DFT-r2SCAN run on tetragonal La4310 finished: shear modulus μ = 94 GPa, E = 241 GPa
r²SCAN+U run on CsNiCrF6 in Imma finished: shear modulus μ = 35 GPa, E = 89 GPa